Simulation summary

Crystal, Space group, System, Theory, Remark, Result
trigonal ordered Sn0.0625Ge0.75Si0.1875, P3m1, -, GFN1-xTB (tight binding), -, "C44 25.45 GPa; isotropic Poisson ratio (VRH) 0.306; theoretical Vickers hardness (H_v, empirical model) 4.363 GPa; isotropic aggregate V_P 4.749 km/s; transverse wave speed c_T in a polycrystalline solid 2.509 km/s; Θ_D (elastic) 288.3 K"
monoclinic Sr6As3ICl2, C2/m, -, LDA, doubtful: the result may owe much to the strain of another method's geometry, calculated band gap 1.20 eV
MoRu2Si, P4/mmm, -, rev-vdW-DF2, doubtful: it includes the strain energy of another functional's geometry, E_form -0.28 eV per atom
monoclinic Ga3In2As4Sb, Cm, -, HSE06, -, calculated band gap 0.63 eV
rhombohedral MnS2, R-3m, -, LDA, doubtful, min. optical phonon freq. at Γ (imag. as negative) 260.4 cm-1
tetragonal TaTi3CN3, P4mm, -, HSE06, -, N(E) within ~0.2 eV of E_F 0.329 states/eV per atom
Al5N2As3, I-4m2, -, PBEsol, doubtful, ε_∞ (isotropic average) 8.872; directionally averaged long-wavelength refractive index 2.979
monoclinic Au2Al2SSe3, C2, -, PBEsol, -, modulus of rigidity (Hill average) 13.70 GPa; polycrystalline Young's modulus (Hill) 36.88 GPa; isotropic Poisson ratio (VRH) 0.346; isotropic aggregate V_P 2.961 km/s; transverse wave speed c_T in a polycrystalline solid 1.436 km/s
ScPdCu2Ni2, Imm2, -, r²SCAN, -, V/N 13.0 Å3/atom
W4GaGe, P4/mmm, -, HSE06, -, N(E) within ~0.2 eV of E_F 0.632 states/eV per atom
Au3GaAlSb5, R3m, -, PET-OMAD-S (machine-learned potential), -, E_form 0.10 eV per atom
orthorhombic InGa3As2Sb2, Amm2, -, WC, -, calculated band gap 0.00 eV
cubic LiMoOsAl, F-43m, -, PET-MAD-S 1.6 (machine-learned potential), -, E_form -0.28 eV per atom
orthorhombic Tl2H2I3Br, Fmm2, -, BLYP, doubtful: it includes the strain energy of another functional's geometry, E_form -0.40 eV per atom
monoclinic CsKPdO2, C2/m, -, MACE-MPA-0 (machine-learned potential), -, compression modulus 38 GPa
orthorhombic BePbS2, Pmc2_1, -, HSE06, -, theoretical density 4.905 g cm⁻³; mean distance to the closest neighbouring atom 2.261 Å; length of lattice vector a 3.650 Å; b 8.777 Å; lattice parameter c 5.925 Å; mean distance between the lead site and the 4 closest atoms 2.842 Å
monoclinic WZn, P2_1/m, -, AM05, -, E_form 0.19 eV per atom
tetragonal TiMoCu, P4/nmm, -1.5% (100) biaxial strain, r²SCAN, -, "N(E) within ~0.2 eV of E_F 0.484 states/eV per atom; intraband plasma frequency ω_p (isotropic average) 4.675 eV; bulk resistivity × MFP, directional mean 11.62 10⁻¹⁶ Ω m²; E(ε) − E(0) 6.914 meV/atom; mean in-plane stress σ_∥ (positive = tensile) -5.139 GPa"
tetragonal CdHg2MgTe4, I-4, -, MACE-MPA-0 (machine-learned potential), without LO-TO splitting, highest optical phonon frequency at Γ 221 cm-1
monoclinic ScBiO4, P2/c, -, PBEsol, doubtful: two programs disagree under PBEsol, static relative permittivity 19.8
ScTi3, P63/mmc, -, r²SCAN, -, length of lattice vector a 6.079 Å; lattice parameter c 4.708 Å; theoretical density 4.156 g cm⁻³; mean distance to the closest neighbouring atom 2.919 Å
orthorhombic BaZnTe2O7, Ama2, under an applied pressure of 7.5 GPa, HSE06, -, calculated smallest direct gap 3.836 eV
BaSrPdAg, Amm2, -2% biaxial strain in the (001) plane, r2SCAN+SOC, -, N(E) within ~0.2 eV of E_F 0.477 states/eV per atom; mean magnitude of the group velocity on the Fermi surface 5.339 10⁵ m/s; E(ε) − E(0) 4.268 meV/atom; mean in-plane stress σ_∥ (positive = tensile) -1.110 GPa
triclinic Sr5Ca3Ru2N8, P1, -, PBEsol, "doubtful: differences from other cells or methods may come from unequal k-meshes, smearings or other settings", max. Γ phonon freq. (computed cell) 685.0 cm-1